- atomic H adsorbed on Al/Ni-terminated NiAl(110) precovered with 1.2 iPr-dad per nm², 1.64 nm² cell, iPr-dad: 1,4-diisopropyl-1,4-diazabutadiene: rev-vdW-DF2 closest H(ads)–Ni(surf) contact 1.69 angstrom
- CH4 adsorbed on bare Ni(100), coverage 1.04 per nm², intact: r²SCAN+rVV10 shortest bond length between an H atom of the adsorbate and an Ni atom of the surface 1.99 angstrom, maximum change in C–H bond length upon adsorption 0.024 angstrom